Calculated properties

Compound  Case  Functional  Minimum adsorbate–surface C–Ir distance [Å]  C-H bond length of the adsorbed species [Å]  C–C bond distance in the adsorbate [Å]
C$_{2}$H$_{4}$ on CH$_{3}$C-precovered Ir(111) (3.9 CH$_{3}$C/nm²)  surface cell area 1.03 nm²  rev-vdW-DF2  2.14  1.10  1.50